{"compound": "BaBi2O6", "space_group": "P-31m", "system": "O vacancy", "method": "r²SCAN with HSE06 band edges", "zero phonon line (hole capture at charge +1) [eV]": 1.75, "relaxation energy (hole capture at charge +1) [eV]": 0.82, "mean phonon energy (hole capture at charge +1) [meV]": 42, "lower bound on the Huang Rhys factor (hole capture at charge +1)": 19.5, "classical barrier to nonradiative capture (hole capture at charge +1) [eV]": 0.26, "emission peak if radiative (hole capture at charge +1) [eV]": 0.93}
{"compound": "zinc-blende cadmium sulfide", "space_group": "F4̄3m", "system": "S antisite on the Cd site", "method": "r²SCAN with HSE06 band edges", "remark": "further charges may be stable", "zero phonon line (electron capture at charge +1) [eV]": 1.27, "relaxation energy (electron capture at charge +1) [eV]": 0.53, "mean phonon energy (electron capture at charge +1) [meV]": 19, "classical barrier to nonradiative capture (electron capture at charge +1) [eV]": 0.26, "emission peak if radiative (electron capture at charge +1) [eV]": 0.74, "emission width at 300 K (electron capture at charge +1) [eV]": 0.40}
{"compound": "Rb₂Li₂SiO₄", "space_group": "P1̄", "system": "Li antisite on the Rb site, atomic position 2i: 0.29, 0.73, 0.02", "method": "r²SCAN with HSE06 band edges", "zero phonon line (electron capture at charge +1) [eV]": 4.62, "relaxation energy (electron capture at charge +1) [eV]": 1.33, "mean phonon energy (electron capture at charge +1) [meV]": 68, "classical barrier to nonradiative capture (electron capture at charge +1) [eV]": 2.04, "emission peak if radiative (electron capture at charge +1) [eV]": 3.29, "emission width at 300 K (electron capture at charge +1) [eV]": 0.76}
{"compound": "ordered MoSe₀.₅S₁.₅", "space_group": "P3m1", "system": "Se antisite on the Mo site, Wyck. 1b, frac. coords. 1/3 2/3 0.49", "method": "r²SCAN+rVV10 with HSE06 band edges", "zero phonon line (hole capture at charge -1) [eV]": 0.77, "relaxation energy (hole capture at charge -1) [eV]": 0.04, "emission peak if radiative (hole capture at charge -1) [eV]": 0.73, "emission width at 300 K (hole capture at charge -1) [eV]": 0.10}
{"compound": "holmium tantalate", "space_group": "C2/c", "system": "Zr substituting for Ho", "method": "r²SCAN with HSE06 band edges", "zero phonon line (hole capture at charge 0) [eV]": 4.72, "relaxation energy (hole capture at charge 0) [eV]": 0.92, "mean phonon energy (hole capture at charge 0) [meV]": 77, "lower bound on the Huang Rhys factor (hole capture at charge 0)": 11.9, "classical barrier to nonradiative capture (hole capture at charge 0) [eV]": 3.94, "emission peak if radiative (hole capture at charge 0) [eV]": 3.80}
{"compound": "ScInO₃", "space_group": "R3̄", "system": "Sc self-interstitial", "method": "r²SCAN with HSE06 band edges", "remark": "further charges may be stable", "zero phonon line (hole capture at charge +2) [eV]": 3.86, "relaxation energy (hole capture at charge +2) [eV]": 0.99, "mean phonon energy (hole capture at charge +2) [meV]": 64, "lower bound on the Huang Rhys factor (hole capture at charge +2)": 15.6, "classical barrier to nonradiative capture (hole capture at charge +2) [eV]": 2.07, "emission peak if radiative (hole capture at charge +2) [eV]": 2.87}
{"compound": "Zn4TeSe3", "space_group": "P-43m", "system": "F on Se's site", "method": "r²SCAN+rVV10 with HSE06 band edges", "zero phonon line (electron capture at charge 0) [eV]": 1.08, "relaxation energy (electron capture at charge 0) [eV]": 0.91, "mean phonon energy (electron capture at charge 0) [meV]": 17, "lower bound on the Huang Rhys factor (electron capture at charge 0)": 53.0, "classical barrier to nonradiative capture (electron capture at charge 0) [eV]": 0.01}
{"compound": "TiAs2O7", "space_group": "C2/c", "system": "Ti on As's site", "method": "r²SCAN with HSE06 band edges", "zero phonon line (electron capture at charge 0) [eV]": 3.49, "relaxation energy (electron capture at charge 0) [eV]": 1.17, "mean phonon energy (electron capture at charge 0) [meV]": 72, "lower bound on the Huang Rhys factor (electron capture at charge 0)": 16.4, "classical barrier to nonradiative capture (electron capture at charge 0) [eV]": 1.15, "emission peak if radiative (electron capture at charge 0) [eV]": 2.32}